First-principles data

1. zirconia in P42/nmc, (001) biaxial strain, ε = -2.4%: PBEsol out-of-plane strain normal to (001) 1.186 %
2. Hf2SnO6 in P-3m1, under 5 GPa pressure: PBEsol volume strain εV -1.932 %
3. theta-alumina in C2/m: mBJ electron effective mass m* 0.43 mₑ
4. ScGaAl2O6 in R3: MACE-MPA-0+D3(BJ) (machine-learned potential) lowest ω_opt(Γ) (< 0 if imaginary) 193.2 cm-1